DFT results

Task: estimate the hybrid DFT (HSE06) result for Al2PSb (P3m1).
Answer: calculated band gap 0.93 eV

Task: estimate the HISS result for MgGa2SiN4 (Pmm2).
Answer: calculated band gap 3.81 eV

Task: estimate the r²SCANh+SOC result for GaAlIn3BAs6 (Cm).
Answer: calculated band gap 0.66 eV

Task: estimate the DFT (PBEsol) result for NiCuGaAl (F-43m).
Answer: calculated band gap 0.00 eV